Computed values

Formula & Space group & System & Functional & Mean width of the phonons, as a share of their frequency, at 300 K by the Boltzmann equation in a learned potential [%] \\
\hline
Cu3Mo2O9 & Pnma & temperature: 300 & Boltzmann equation in PET-MAD, on a structure that the potential relaxed and DFT didn't & 13.90 \\
Ag$_{9}$GaTe$_{3}$Se$_{3}$ & P2$_{1}$3 & temperature: 300 & Boltzmann equation in PET-MAD, on a structure that the potential relaxed and DFT didn't & 35.75 \\
KI & P63/mmc & temperature: 300 & Boltzmann equation in PET-MAD, on a structure that the potential relaxed and DFT didn't & 4.91 \\
Cs$_{3}$InAs$_{2}$ & Pbca & temperature: 300 & Boltzmann equation in PET-MAD, on a structure that the potential relaxed and DFT didn't & 17.80 \\